Formula & Space group & Case & Functional & Result \\
\hline
rhombohedral Bi$_{2}$Te$_{3}$ & #166 & start: HSE06 & G0W0 from HSE06 with spin-orbit coupling & margin of the class by G0W0 0.45 eV; inversion energy by G0W0 (negative if inverted) -0.45 eV; lasting inversion energy by G0W0 -0.45 eV \\
HfAsSe & #71 & start: HSE06 & G0W0 from HSE06 with spin-orbit coupling & margin of the class by G0W0 0.17 eV; inversion energy by G0W0 (negative if inverted) -0.17 eV; lasting inversion energy by G0W0 -0.17 eV \\
Cd$_{4}$O$_{3}$Te & #215 & start: HSE06 & G0W0 from HSE06 with spin-orbit coupling & margin of the class by G0W0 0.28 eV; inversion energy by G0W0 (negative if inverted) -0.28 eV; lasting inversion energy by G0W0 -0.28 eV \\
MgHg7Te8 & F-43m & start: HSE06 & G0W0 from HSE06 with spin-orbit coupling & margin of the class by G0W0 0.09 eV; inversion energy by G0W0 (negative if inverted) 0.09 eV \\